## BaSrMg4Cu4 (space group Cmmm)
DFT-PBEsol results
longitudinal wave speed c_L in a polycrystal: 3.927 km/s
polycrystalline shear wave velocity: 1.992 km/s
Debye temperature from elastic wave velocities: 236.9 K